crystal, symmetry, case, method, remark, E_form (EF at midgap) [eV]
Cu2HgSnTe4, I-42m, "Sn vacancy, in the growth that favours it most", r2SCAN+rVV10 with HSE06 band edges, further charges may be stable, 2.15
InCdAgSe3, Cm, "H(i), in the growth environment that most promotes this defect", r2SCAN+rVV10 with HSE06 band edges, -, 1.14
Pt4ZrHf2Sb4, I-42m, "V(Sb), 4e (0, 0, 0.27), under optimal growth conditions for forming this defect", r2SCAN with HSE06 band edges, -, 3.60
CaSnO3, Pnma, "Ca vacancy, in the growth that favours it most", r2SCAN with HSE06 band edges, further charges may be stable, 3.01
Ga5P3Se3, Pmm2, "N(Se), 2h site at (0.5, 0.34, 0.73), under the most favorable growth conditions for the defect", r2SCAN with HSE06 band edges, further charges may be stable, 1.62
InGeSe, R-3m, "O(Se), in the growth environment that most promotes this defect", r2SCAN+rVV10 with HSE06 band edges, -, 0.79
Tl2I3O9, P-1, "V(O), 2i site at (0.41, 0.2, 0.41), in equilibrium with the host's decomposition products", r2SCAN with HSE06 band edges, "further charges may be stable; From another starting structure this defect rearranged the whole cell, so a lower form exists, its energies are upper limits, and its levels may be wrong", 1.39
monoclinic strontium metaniobate, -, "Tb(Sr), in the growth environment that most promotes this defect", r2SCAN with HSE06 band edges, further charges may be stable, -1.42
Ge3TeSe2, P3m1, "F(Te), in the growth environment that most promotes this defect", r2SCAN+rVV10 with HSE06 band edges, -, 1.49
Mg3Al2Si3O12, Ia-3d, "Si vacancy, in the growth that favours it most", r2SCAN with HSE06 band edges, further charges may be stable, 5.34
Sc2SeS2, Immm, "N on Se's site, in the growth that favours it most", r2SCAN with HSE06 band edges, further charges may be stable, 2.58
tellurantimony (antimony telluride), -, "V(Sb), in the growth environment that most promotes this defect", r2SCAN+rVV10 with HSE06 band edges, -, -0.29
Bi14O36Se5, C2, "H(i), reservoirs: phases into which the host would decompose", r2SCAN with HSE06 band edges, -, 0.77
InScS2, R-3m, "S(In), in the growth environment that most promotes this defect", r2SCAN with HSE06 band edges, further charges may be stable, 2.71
spinel zinc thioaluminate, -, "Eu(Zn), in the growth environment that most promotes this defect", r2SCAN with HSE06 band edges, -, 2.43
Hf2ON2, P1, "C(O), 1a (0.24, 0.78, 0.74), allowed μi giving the lowest defect ΔHf", r2SCAN with HSE06 band edges, further charges may be stable, 3.23